DFT results

We ran HSE06 on Zr on Si's site next to interstitial Cu in alpha-quartz SiO2 [P3221] (charge 0, spin 1/2, about C1 symmetry, nucleus: O with 1 Si at 1.59 Å and 1 Zr at 2.00 Å, 2.44 Å from the atom with the most spin) (remark: this charge is never the stable one) and found that its isotropic ¹⁷O hyperfine constant A_iso is -44.0 MHz, its uniaxial hyperfine constant b of the oxygen-17 nucleus (A∥ = a + 2b) is -15.3 MHz, its ¹⁷O NQCC is -2.58 MHz, its electric field gradient asymmetry parameter is 0.38, its atomic spin population (Voronoi partitioning) is 0.106 electrons and its local s-channel spin population (PAW-sphere projection) is 0.005 electrons.
We ran HSE06 on Ti-site Ru (Ru_Ti) in tetragonal strontium titanate (charge +1, spin 3/2, about C1 symmetry, nucleus: O with 1 Ru at 1.90 Å, 1 Ti at 2.09 Å and 2 Sr at 2.72 Å, 1.9 Å from the atom with the most spin) (remark: some of the distortion may be the host's own) and found that its isotropic ¹⁷O hyperfine constant A_iso is -4.23 MHz, its uniaxial hyperfine constant b of the oxygen-17 nucleus (A∥ = a + 2b) is 5.40 MHz, its ¹⁷O NQCC is -4.48 MHz, its electric field gradient asymmetry parameter is 0.03, its atomic spin population (Voronoi partitioning) is 0.177 electrons and its local s-channel spin population (PAW-sphere projection) is 0.003 electrons.
We ran HSE06 on a native O interstitial adjacent to Y-site Zr (O_i–Zr_Y) in cubic yttrium oxide (charge 0, spin 1/2, on the Y site with 6 O at a mean 2.28 Å, about C1 symmetry, nucleus: O with 1 Zr at 2.12 Å, 1 O at 2.17 Å and 3 Y at 2.30 to 2.52 Å, part of the defect and with the most spin) (remark: this charge is never the stable one) and found that its isotropic ¹⁷O hyperfine constant A_iso is -53.7 MHz, its uniaxial hyperfine constant b of the oxygen-17 nucleus (A∥ = a + 2b) is -95.1 MHz, its ¹⁷O NQCC is -10.7 MHz, its electric field gradient asymmetry parameter is 0.09, its atomic spin population (Voronoi partitioning) is 0.605 electrons and its local s-channel spin population (PAW-sphere projection) is 0.011 electrons.
When an O vacancy adjacent to Zr-site Si (V_O–Si_Zr) in m-zirconia (charge -1, spin 1/2, on the O site with 3 Zr at a mean 2.09 Å, about C1 symmetry, nucleus: O with 1 Si at 1.72 Å and 2 Zr at 2.11 to 2.15 Å, 1.72 Å from the atom with the most spin) is calculated with HSE06, the isotropic ¹⁷O hyperfine constant A_iso is -7.44 MHz, the uniaxial hyperfine constant b of the oxygen-17 nucleus (A∥ = a + 2b) is -2.02 MHz, the ¹⁷O NQCC is -2.44 MHz, the electric field gradient asymmetry parameter is 0.87, the atomic spin population (Voronoi partitioning) is 0.028 electrons and the local s-channel spin population (PAW-sphere projection) is 0.001 electrons.
When Sn-site Ga adjacent to Sn-site Al (Ga_Sn–Al_Sn) in cassiterite (tin dioxide) (charge -1, spin 1/2, about Cs symmetry, nucleus: O with 1 Al at 2.09 Å, 1 Sn at 2.19 Å and 1 Ga at 2.23 Å, with the most spin) is calculated with r2SCAN on HSE06 geometries (remark: in a test radical the isotropic part was over 25% off the all-electron value), the isotropic ¹⁷O hyperfine constant A_iso is -99.2 MHz and the uniaxial hyperfine constant b of the oxygen-17 nucleus (A∥ = a + 2b) is -121 MHz.
We ran HSE06 on Si-site P adjacent to Si-site Al (P_Si–Al_Si) in hafnium silicate [No. 141] (charge -1, spin 1/2, about C1 symmetry, nucleus: O with 1 P at 1.68 Å and 2 Hf at 2.12 to 2.20 Å, 1.68 Å from the atom with the most spin) (remark: this charge is never the stable one) and found that its isotropic ¹⁷O hyperfine constant A_iso is -144 MHz, its uniaxial hyperfine constant b of the oxygen-17 nucleus (A∥ = a + 2b) is -27.5 MHz, its ¹⁷O NQCC is -4.29 MHz, its electric field gradient asymmetry parameter is 0.59, its atomic spin population (Voronoi partitioning) is 0.171 electrons and its local s-channel spin population (PAW-sphere projection) is 0.016 electrons.
When Hf-site Sc adjacent to Hf-site Ga (Sc_Hf–Ga_Hf) in HZO [No. 7] (polar orthorhombic phase, Hf and Zr in alternate (001) planes, charge -1, spin 1/2, about C1 symmetry, nucleus: O with 1 Sc at 2.05 Å, 1 Zr at 2.11 Å and 1 Hf at 2.17 Å, 2.69 Å from the atom with the most spin) is calculated with r2SCAN on HSE06 geometries (remark: this charge is never the stable one; in a test radical the isotropic part was over 25% off the all-electron value), the isotropic ¹⁷O hyperfine constant A_iso is -17.0 MHz and the uniaxial hyperfine constant b of the oxygen-17 nucleus (A∥ = a + 2b) is -13.9 MHz.
We ran HSE06 on Ca on Ga's site next to a vacancy of O in β-Ga2O3 [C2/m] (charge 0, spin 1/2, on the O site with 3 Ga at a mean 1.91 Å and the Ga site with 6 O at a mean 2.00 Å, about C1 symmetry, nucleus: O with 4 Ga at 1.86 to 2.07 Å, 1.86 Å from the atom with the most spin) (remark: this charge is never the stable one) and found that its isotropic ¹⁷O hyperfine constant A_iso is -34.3 MHz, its uniaxial hyperfine constant b of the oxygen-17 nucleus (A∥ = a + 2b) is -7.22 MHz, its ¹⁷O NQCC is -2.45 MHz, its electric field gradient asymmetry parameter is 0.12, its atomic spin population (Voronoi partitioning) is 0.043 electrons and its local s-channel spin population (PAW-sphere projection) is 0.004 electrons.